DFT results

Task: estimate the r2SCAN result for La4Pd3Al (Pmm2).
Answer: bulk modulus 59 GPa

Q: What does HSE06 give for tetragonal YCu2ScO2Se2 (P4mm, no. 99)?
A: The theoretical band gap is 2.2 eV.

Q: What does r2SCAN give for tetragonal Mg2PdAu (P4/mmm, no. 123)?
A: The colour CIELAB (L*) is 87, the colour CIELAB (a*) is 3, the colour CIELAB (b*) is -1 and the colour CIELAB (C*) is 3.

Q: What does r2SCAN give for Sr2GaAl7 (P-4m2)?
A: The quadrupole coupling size (Ga) is 23.0 MHz and the highest NQR line (Ga) is 11.5 MHz.